- Fe2GaAl (space group Fm-3m), neutral Fe vacancy, 32-atom cell: r²SCAN density of states within about 0.4 eV of the Fermi level 0.741 states/eV per atom, spin polarisation near the Fermi level -54.13 %, net spin moment of the cell 32.16 μB